First-principles data

1. gamma-Ni31Si12: LAK magnetic moment per atom 0.00 Bohr magnetons per atom
2. half-Heusler MnPtSn (F-43m, No. 216): BLYP magnetic moment per atom 1.24 Bohr magnetons per atom; vs experiment: saturation moment per atom 1.17 μB (ground state)
3. TiRh (P4/mmm): rev-vdW-DF2 magnetic moment per atom 0.00 Bohr magnetons per atom
4. honeycomb sodium iridate: rev-vdW-DF2 magnetic moment per atom 0.17 Bohr magnetons per atom
5. NiO (Fm-3m): optB88-vdW (remark: in its own antiferromagnetic order) magnetic moment per atom 0.00 Bohr magnetons per atom
6. Y3Fe5O12 (Ia-3d): r²SCAN magnetic moment per atom 0.25 Bohr magnetons per atom; vs experiment: saturation moment per atom 0.25 μB (garnet, 0 K)
7. CePt2 (Fd-3m): revPBE magnetic moment per atom 0.28 Bohr magnetons per atom
8. L12 FePd3 (Pm-3m, No. 221): r2SCANh magnetic moment per atom 1.16 Bohr magnetons per atom; vs experiment: saturation moment per atom 1 μB (Cu3Au type, approximate value)